Computed values

Calculations on gaseous AuF⁺ (doublet, cation of: gold monofluoride) with ωB97X-D3(BJ) yield a Au-F distance of 1.893 Å.
Calculations on polar orthorhombic (Pca21) HfO2 with Lu on 18.8% of the cation sites and compensating vacancies on 4.69% of the O sites (stress-free, one quasi-random Hf26Lu6O61 cell, uniform polarization reversal with the polar and spacer layers swapping roles) with r²SCAN+rVV10 (remark: the polar phase is strongly distorted; a more distorted form of the stress-free polar phase is lower) yield a volume per cation site (at the transition state) of 33.88 Å³ and a calculated band gap (at the transition state) of 4.2 eV.